* tetragonal TaP [I4_1md], Mn_Ta center, site fraction 1/18: r²SCAN lattice constant a 3.319 Å, lattice constant c 11.41 Å, mean distance from the doped site to its 6 nearest neighbours 2.524 Å, change in volume per atom -0.320 %
* orthorhombic Ta7Mo [Cmmm]: r²SCAN lattice constant a 6.576 Å, lattice constant b 13.16 Å, lattice constant c 3.268 Å
* tetragonal Ir3Ni4 [I4/mmm]: PBEsol lattice constant a 2.655 Å, lattice constant c 23.93 Å
* Mn2IrCo2NiGa2 [P-4m2], Fe substituting for Co (site 1 of 2), 1 in 8: r²SCAN lattice constant a 4.130 Å, lattice constant c 5.790 Å, mean distance from the doped site to its 8 nearest neighbours 2.499 Å, change in volume per atom -0.096 %
* tetragonal TiNi2Al5 [I4/mmm]: r²SCAN lattice constant a 3.917 Å, lattice constant c 14.26 Å
* tetragonal Mn5FeCo4 [P4/mmm]: r²SCAN (remark: doubtful) lattice constant a 2.850 Å, lattice constant c 14.27 Å, density 8.115 g/cm³, mean distance to the nearest neighbour 2.466 Å, shortest distance between two atoms 2.462 Å
* AlAg2BS4 [I-4, #82], zinc at the boron position, 1 in 5: r²SCAN lattice constant a 5.602 Å, lattice constant c 9.745 Å, mean distance from the doped site to its 4 nearest neighbours 2.292 Å, change in volume per atom 2.526 %
* trigonal Zr6CoSi2 [P31m]: r²SCAN lattice constant a 7.548 Å, lattice constant c 3.498 Å
* rhombohedral Al7P4Sb3 [R3]: r²SCAN lattice constant a 10.78 Å, lattice constant c 9.990 Å
* tetragonal Sc2ZrAl5 [I4/mmm]: r²SCAN lattice constant a 4.105 Å, lattice constant c 17.19 Å, density 3.625 g/cm³, mean distance to the nearest neighbour 2.864 Å, shortest distance between two atoms 2.851 Å
* monoclinic HfCrS2Te2 [P2/m]: rev-vdW-DF2 lattice constant a 6.133 Å, lattice constant b 3.603 Å, lattice constant c 6.326 Å, density 6.546 g/cm³, mean distance to the nearest neighbour 2.536 Å, β of the conventional cell 93.93 °
* KPdH [Cmcm]: HSE06 lattice constant a 5.458 Å, lattice constant b 9.027 Å, lattice constant c 5.594 Å, density 3.531 g/cm³, mean distance to the nearest neighbour 2.078 Å, shortest distance between two atoms 1.725 Å
* orthorhombic Zr3TiO8 [Cmmm], Sc_Zr center (site 1 of 2), site fraction 1/6: r²SCAN lattice constant a 6.772 Å, lattice constant b 6.805 Å, lattice constant c 6.354 Å, mean distance from the doped site to its 6 nearest neighbours 2.107 Å, change in volume per atom -0.197 %
* D019 MoIr3, Ti_Mo center, site fraction 1/6: r²SCAN lattice constant a 5.507 Å, lattice constant c 4.397 Å, mean distance from the doped site to its 12 nearest neighbours 2.741 Å, change in volume per atom -0.140 %
* cubic Zr3Zn3N [Fd-3m]: r²SCAN lattice constant a 12.08 Å
* HfZr2TiN4 [C2/m]: r²SCAN lattice constant a 10.55 Å, lattice constant b 3.177 Å, lattice constant c 5.502 Å, density 8.500 g/cm³, mean distance to the nearest neighbour 2.215 Å, β of the conventional cell 99.92 °
* monoclinic ScCu2InO4 [C2/m], Cd_Sc center, site fraction 1/4: r²SCAN lattice constant a 11.67 Å, lattice constant b 3.279 Å, lattice constant c 11.37 Å, mean distance from the doped site to its 6 nearest neighbours 2.299 Å, change in volume per atom 1.545 %
* cubic SrSc2O4 [Fd-3m]: PBEsol lattice constant a 9.204 Å
* trigonal Sc3Ir2Ga3 [P31m], Lu_Sc center, site fraction 1/9: r²SCAN lattice constant a 6.985 Å, lattice constant c 3.409 Å, mean distance from the doped site to its 4 nearest neighbours 2.791 Å, change in volume per atom 1.213 %
* monoclinic CrAl5 [C2/c]: PBEsol lattice constant a 8.371 Å, lattice constant b 4.833 Å, lattice constant c 9.015 Å
* 6H-BaFeO3 [P63/mmc]: r²SCAN lattice constant a 5.626 Å, lattice constant c 13.66 Å
* monoclinic LuGe [P2_1/m]: r²SCAN lattice constant a 4.148 Å, lattice constant b 3.869 Å, lattice constant c 5.619 Å, density 9.811 g/cm³, mean distance to the nearest neighbour 2.767 Å, mean distance from Lu to its 7 nearest neighbours 2.954 Å
* orthorhombic Ta2NbMoTe8 [Imm2], P_Te center (site 4 of 4), dopant: P, 12.5%: r2SCAN+rVV10 lattice constant a 3.646 Å, lattice constant b 26.70 Å, lattice constant c 6.288 Å, mean distance from the doped site to its 3 nearest neighbours 2.430 Å, change in volume per atom -3.850 %
* Pb3STe2 [C2/m]: HSE06 lattice constant a 7.778 Å, lattice constant b 13.46 Å, lattice constant c 4.456 Å, density 7.894 g/cm³, mean distance to the nearest neighbour 3.101 Å, mean distance from Te to its 6 nearest neighbours 3.230 Å
* In4Ga3P3Sb4 [P1]: r²SCAN lattice constant a 4.303 Å, lattice constant b 9.613 Å, lattice constant c 10.56 Å
* hexagonal Nb2Co3Sn [P6_3/mmc]: r²SCAN lattice constant a 4.995 Å, lattice constant c 7.829 Å, density 9.450 g/cm³, mean distance to the nearest neighbour 2.512 Å, shortest distance between two atoms 2.316 Å
* cubic LiLaPtSn [F-43m], Ni_Pt center, site fraction 1/8: r²SCAN lattice constant a 6.927 Å, mean distance from the doped site to its 8 nearest neighbours 2.955 Å, change in volume per atom -0.841 %
* cubic BaTiF6 [Fm-3m]: r²SCAN lattice constant a 8.930 Å, density 2.791 g/cm³, mean distance to the nearest neighbour 1.966 Å, mean distance from Ba to its 6 nearest neighbours 2.587 Å
* brownmillerite Ba2In2O5, Si_In center (6-fold site), site fraction 1/8: r²SCAN lattice constant a 17.28 Å, lattice constant b 5.912 Å, lattice constant c 5.828 Å, mean distance from the doped site to its 6 nearest neighbours 1.992 Å, change in volume per atom -2.919 %
* rhombohedral YZr2Zn9 [R-3m]: r²SCAN lattice constant a 5.250 Å, lattice constant c 24.91 Å, density 7.204 g/cm³, mean distance to the nearest neighbour 2.673 Å, shortest distance between two atoms 2.553 Å
* trigonal Nb3V2C2N3 [P3m1]: r²SCAN lattice constant a 2.918 Å, lattice constant c 13.87 Å
* rhombohedral Ca3BiO6 [R-3]: r²SCAN lattice constant a 9.662 Å, lattice constant c 11.35 Å